At the r2SCAN molecular dynamics level, one impact of a neutral 15 eV He atom on clean (100) surface of tungsten (incident along the normal, on a line that passes 1.29 Å from W at the top and 1.64 Å from W at the top, slab at 0 K, depths below the host's highest atom, negative above it) (remark: one trajectory, not a mean) shows an instantaneous slab kinetic energy (t = 100.8 fs) of 1.13 eV.
According to r2SCAN molecular dynamics, one impact of a neutral 15 eV Ar atom on (2×1)-reconstructed silicon (100) surface with one fluorine atom bonded to each dimer atom (incident along the normal, aimed at a point 0.1 Å from the highest atom, which is F, on a line that passes 0.11 Å from F 1.5 Å above the top and 0.60 Å from Si at the top, slab at 0 K, depths below the host's highest atom, negative above it) (remark: the total energy wasn't well conserved; one trajectory, not a mean) has an instantaneous slab kinetic energy (t = 1.3 fs) of 0.00 eV, an instantaneous slab kinetic energy (t = 8.9 fs) of 0.00 eV, an instantaneous slab kinetic energy (t = 16.7 fs) of 0.10 eV, an instantaneous slab kinetic energy (t = 23.9 fs) of 2.33 eV, an instantaneous slab kinetic energy (t = 28.5 fs) of 5.52 eV and an instantaneous slab kinetic energy (t = 70 fs) of 6.34 eV.
At the r2SCAN molecular dynamics level, one impact of a neutral 14.3 eV Xe atom on clean (111) surface of platinum (incident at 45° from the normal, on a line that passes 1.08 Å from Pt at the top and 1.87 Å from Pt at the top, slab at 0 K, depths below the host's highest atom, negative above it) (remark: one trajectory, not a mean) shows an instantaneous slab kinetic energy (t = 90.7 fs) of 1.38 eV, an instantaneous slab kinetic energy (t = 94.8 fs) of 2.28 eV, an instantaneous slab kinetic energy (t = 133.6 fs) of 3.43 eV, an instantaneous slab kinetic energy (t = 173.5 fs) of 3.01 eV, an instantaneous slab kinetic energy (t = 232.6 fs) of 1.94 eV and an instantaneous slab kinetic energy (t = 272.2 fs) of 2.15 eV.
According to r2SCAN molecular dynamics, one impact of a neutral 30 eV Ar atom on graphite(0001) (incident along the normal, on a line that passes 0.70 Å from C at the top and 0.72 Å from C at the top, slab at 0 K, depths below the host's highest atom, negative above it) (remark: one trajectory, not a mean) has an instantaneous slab kinetic energy (t = 71 fs) of 9.08 eV, an instantaneous slab kinetic energy (t = 96.4 fs) of 13.50 eV, an instantaneous slab kinetic energy (t = 118 fs) of 13.15 eV, an instantaneous slab kinetic energy (t = 137.3 fs) of 15.63 eV, an instantaneous slab kinetic energy (t = 156.9 fs) of 14.80 eV and an instantaneous slab kinetic energy (t = 198.5 fs) of 10.43 eV.
According to r2SCAN molecular dynamics, one impact of a neutral 50 eV Ar atom on fluorinated monoclinic HfO2(-111), with 18.3 F per nm² (incident along the normal, aimed at a point 0.1 Å from the middle of the widest gap between the top atoms, on a line that passes 1.73 Å from F 1.0 Å above the top and 1.85 Å from F 0.3 Å above the top, slab at 0 K, depths below the host's highest atom, negative above it) (remark: one trajectory, not a mean) has an instantaneous slab kinetic energy (t = 111.7 fs) of 13.54 eV and an instantaneous slab kinetic energy (t = 153.7 fs) of 12.24 eV.